Task: estimate the DFT-r2SCAN result for an interstitial Na atom in alpha-quartz SiO2 (in the q = +1 charge state) (remark: such values missed their lab check).
Answer: O 1s binding-energy shift from the defect-free crystal in the initial-state approximation (average of 2 atoms 2.2 Å from the defect center) 1.31 eV, O 1s binding-energy shift from the defect-free crystal in the initial-state approximation (average of 3 atoms 2.4 Å from the defect center) 1.28 eV, defect-induced change in the 1s binding energy of one oxygen atom 2.5 Å from the center of the defect (initial-state model, relative to the perfect crystal) 1.28 eV, O 1s binding-energy shift from the defect-free crystal in the initial-state approximation (average of 2 atoms 3.5 Å from the defect center) 0.80 eV and defect-induced change in the 1s binding energy of one oxygen atom 3.6 Å from the center of the defect (initial-state model, relative to the perfect crystal) 0.86 eV